When a C atom (bonded to 2 F and C, and to Ru of the surface; one of 2 alike) of intact adsorbed hexafluorobutadiene on bare RuAl(110) (coverage 1.00 per nm²) is calculated with PBEsol ΔSCF on r²SCAN+rVV10 geometries (remark: not checked against measurements; at best metastable, as a reacted form is lower), the work-function-corrected C 1s BE shift (adsorbate-free surface Φ added) relative to C bonded to 2 F and C in gas-phase C4F6 is -3.45 eV.

When a C atom (in C5MoO5; bonded to O and Mo; C-O 1.15 Å, C-Mo 1.96 Å) of the adsorbed product of the step Mo(CO)6 → Mo(CO)5* + CO on (101)-oriented α-cristobalite SiO2 with a single-silanol surface concentration of 4.9 × 10¹⁴ cm⁻² (coverage 0.61 × 10¹⁴ cm⁻²) is calculated with r²SCAN ΔSCF on r²SCAN+rVV10 geometries (remark: not checked against measurements; the product may have lower forms), the core-level C 1s binding-energy shift (relative to C bonded to O and Mo in gaseous hexacarbonylmolybdenum) is -1.60 eV, the initial-state part of the C 1s shift (relative to C bonded to O and Mo in gaseous hexacarbonylmolybdenum) is -0.96 eV and the final-state (screening) part of the C 1s shift (relative to C bonded to O and Mo in gaseous hexacarbonylmolybdenum) is -0.64 eV.